DFT results

cyclo[CH(SiI$_{3}$)CHCHCHCH]* → Cp(ads) + SiI$_{3}$* on the Si-terminated (10$\bar{1}$2) surface of NbSi$_{2}$ was studied in harmonic transition-state theory on RPBE//rev-vdW-DF2 (remark: the reactant is unbound in this method, so this means little), where its log10 k$_{f}$(200 °C) in s⁻¹ equals 7.4, its log10 k$_{f}$(300 °C) in s⁻¹ equals 8.6 and its log10 k$_{f}$(400 °C) in s⁻¹ equals 9.5.

*CH$_{3}$C(CH$_{2}$)CC(CH$_{2}$)CH$_{3}$ + *O → *CH$_{3}$C(CH)CC(CH$_{2}$)CH$_{3}$ + *OH on Ru(10$\bar{1}$1) was studied in harmonic transition-state theory on rev-vdW-DF2 (remark: this method missed its lab check on barriers), where its log10 of the forward rate constant in s⁻¹ at 200 °C, per site at unit coverages equals 2.0, its log10 of the forward rate constant in s⁻¹ at 300 °C, per site at unit coverages equals 4.0, its log10 of the forward rate constant in s⁻¹ at 400 °C, per site at unit coverages equals 5.4 and its log10(k$_{rev}$/s⁻¹) at 300 °C, per site at unit coverages equals 4.8.

Within harmonic transition-state theory on rev-vdW-DF2, the reaction AlHF2* → AlF2* + H* on Mo(110) (remark: this method missed its lab check on barriers; a bond is so stretched that an adsorbate may be little more than its pieces) is found to have a log10 k$_{f}$(200 °C) in s⁻¹ of 13.0, a log10 k$_{f}$(300 °C) in s⁻¹ of 13.1 and a log10 k$_{f}$(400 °C) in s⁻¹ of 13.1.

Within harmonic transition-state theory on optB88-vdW//rev-vdW-DF2, the reaction HCHO* → HCO* + H* on Ir(111) precovered with 3.9 CH per nm² (1.03 nm² cell) (remark: the same calculation in rev-vdW-DF2 missed its lab check on clean surfaces' barriers; the saddle is mainly another motion than the bond's breaking) is found to have a log10 k$_{f}$(200 °C) in s⁻¹ of 11.3, a log10 k$_{f}$(300 °C) in s⁻¹ of 11.5, a log10 k$_{f}$(400 °C) in s⁻¹ of 11.7 and a log10(k$_{rev}$/s⁻¹) at 300 °C, per site at unit coverages of 5.6.

Within harmonic transition-state theory on r²SCAN+rVV10//rev-vdW-DF2, the reaction Ta(NH3)Cp(CO)2* → Ta(NH3)Cp(CO)* + CO* on N-terminated ε-TaN(10-11) (remark: the same calculation in rev-vdW-DF2 missed its lab check on barriers; a bond is so stretched that an adsorbate may be little more than its pieces; a pose with a barely broken bond is lower; the barrier may be far too high, as the path may not begin at the reactant's lowest pose; an earlier saddle may be higher) is found to have a log10 k$_{f}$(200 °C) in s⁻¹ of 9.2, a log10 k$_{f}$(300 °C) in s⁻¹ of 9.8 and a log10 k$_{f}$(400 °C) in s⁻¹ of 10.2.

Within harmonic transition-state theory on r²SCAN+rVV10//rev-vdW-DF2, the surface reaction SiN(CH$_{3}$)$_{2}$* + H* → HN(CH$_{3}$)$_{2}$* + Si* on the Co/Si-terminated CoSi(100) surface (remark: the same calculation in rev-vdW-DF2 missed its lab check on barriers; the saddle is only one stage's, and another may be higher; DFT didn't follow the whole path; the slab's lower magnetic state isn't used) is found to have a log10 of the forward rate constant in s⁻¹ at 200 °C, per site at unit coverages of 5.2, a log10 of the forward rate constant in s⁻¹ at 300 °C, per site at unit coverages of 6.7, a log10 of the forward rate constant in s⁻¹ at 400 °C, per site at unit coverages of 7.8 and a log10(k$_{rev}$/s⁻¹) at 300 °C, per site at unit coverages of 4.0.

Within harmonic transition-state theory on optB88-vdW//rev-vdW-DF2, the surface reaction SiF$_{2}$I$_{2}$(ads) → SiF$_{2}$I(ads) + I(ads) on C49-TiSi$_{2}$(021) with Si termination (lattice parameters a < c < b) (remark: the same calculation in rev-vdW-DF2 missed its lab check on barriers) is found to have a log10 k$_{f}$(200 °C) in s⁻¹ of 11.1, a log10 k$_{f}$(300 °C) in s⁻¹ of 11.4, a log10 k$_{f}$(400 °C) in s⁻¹ of 11.6 and a log10 of the reactive sticking coefficient at 300 °C of -1.3.

the reaction Ti(N(CH3)2)2Cl2* + H* → Ti(N(CH3)2)2Cl* + HCl* on Al-terminated γ-TiAl(110) was studied in harmonic transition-state theory on rev-vdW-DF2 (remark: this method missed its lab check on barriers), where its log10 of the forward rate constant in s⁻¹ at 200 °C, per site at unit coverages equals -11.3, its log10 of the forward rate constant in s⁻¹ at 300 °C, per site at unit coverages equals -6.9, its log10 of the forward rate constant in s⁻¹ at 400 °C, per site at unit coverages equals -3.8 and its log10(k$_{rev}$/s⁻¹) at 300 °C, per site at unit coverages equals 6.4.

*CCHCHO + *O → *CCHCO + *OH on Co(0001) was studied in harmonic transition-state theory on r²SCAN+rVV10//rev-vdW-DF2 (remark: the same calculation in rev-vdW-DF2 missed its lab check on barriers), where its log10 of the forward rate constant in s⁻¹ at 200 °C, per site at unit coverages equals 1.4, its log10 of the forward rate constant in s⁻¹ at 300 °C, per site at unit coverages equals 3.4, its log10 of the forward rate constant in s⁻¹ at 400 °C, per site at unit coverages equals 4.8 and its log10(k$_{rev}$/s⁻¹) at 300 °C, per site at unit coverages equals 4.9.

Within harmonic transition-state theory on optB88-vdW//rev-vdW-DF2, the splitting of CH$_{2}$NCH$_{2}$* into CH$_{2}$N* and CH$_{2}$* on the tetragonal WSi$_{2}$(112) surface with silicon as the outermost layer (remark: the same calculation in rev-vdW-DF2 missed its lab check on barriers; the surface itself rearranges) is found to have a log10 k$_{f}$(200 °C) in s⁻¹ of -4.4, a log10 k$_{f}$(300 °C) in s⁻¹ of -1.3, a log10 k$_{f}$(400 °C) in s⁻¹ of 0.9 and a log10(k$_{rev}$/s⁻¹) at 300 °C, per site at unit coverages of -2.2.

Within harmonic transition-state theory on RPBE//rev-vdW-DF2, the reaction SiH2OC(CH3)(CHC(CH3)(O))* → SiHOC(CH3)(CHC(CH3)(O))* + H* on Ni/Si-terminated NiSi(010) (axes b < a < c) is found to have a log10 k$_{f}$(200 °C) in s⁻¹ of 12.2, a log10 k$_{f}$(300 °C) in s⁻¹ of 12.4, a log10 k$_{f}$(400 °C) in s⁻¹ of 12.6 and a log10(k$_{rev}$/s⁻¹) at 300 °C, per site at unit coverages of 10.2.

SiICH3(ads) → SiCH3(ads) + I(ads) on hexagonal MoSi2(10-11) (Si termination) was studied in harmonic transition-state theory on r²SCAN+rVV10//rev-vdW-DF2 (remark: the same calculation in rev-vdW-DF2 missed its lab check on barriers), where its log10 k$_{f}$(200 °C) in s⁻¹ equals 9.7, its log10 k$_{f}$(300 °C) in s⁻¹ equals 10.2 and its log10 k$_{f}$(400 °C) in s⁻¹ equals 10.6.